First-principles data

* diamond (C), Co(C) center, charge -1, spin 1, about C3v symmetry, nucleus: C with 4 C at 1.51 to 1.55 Å, 2.6 Å from the atom with the most spin, mean of 3 alike: hybrid DFT (HSE06) ¹³C hyperfine tensor eigenvalue with the smallest absolute value 4.51 MHz, ¹³C hyperfine tensor eigenvalue with the second-largest absolute value 4.99 MHz, A(¹³C) principal value (largest in magnitude) 7.71 MHz, core-polarization contribution to the ¹³C isotropic hyperfine coupling constant -0.61 MHz
* 4H-SiC, Sc(Si)-Be(Si) pair, 4H polytype, charge 0, spin 1/2, on the quasi-cubic site of Si and the quasi-cubic site of Si, about C1 symmetry, nucleus: C with 1 C at 1.50 Å, 1 Be at 1.89 Å, 2 Si at 1.95 Å and 1 Sc at 2.40 Å, 1.5 Å from the atom with the most spin: hybrid DFT (HSE06) ¹³C hyperfine tensor eigenvalue with the smallest absolute value 2.87 MHz, ¹³C hyperfine tensor eigenvalue with the second-largest absolute value 3.09 MHz, A(¹³C) principal value (largest in magnitude) 72.5 MHz, core-polarization contribution to the ¹³C isotropic hyperfine coupling constant -25.7 MHz